DFT results

Crystal, Symmetry, Case, Theory, Result, experiment
MgO, Fm-3m, at 3 GPa, r2SCAN, melting point 3442 K, "MgO (cubic, Fm-3m) at ambient pressure: melting point 3100 K"
Ga6P2AsSb3, No. 25, -, PBEsol, softest optical mode frequency at q = 0 (negative if unstable) 42.07 cm-1, -